compound & symmetry & system & method & calculated minimum direct band gap [eV] & measured \\
\hline
monoclinic tungsten trioxide & P2_1/c, no. 14 & -3% uniaxial deformation along [100] & r2SCAN & 2.434 & unstrained WO3 (P21/c): smallest direct gap 3.5 eV (direct optical gap, photoelectrochemical) \\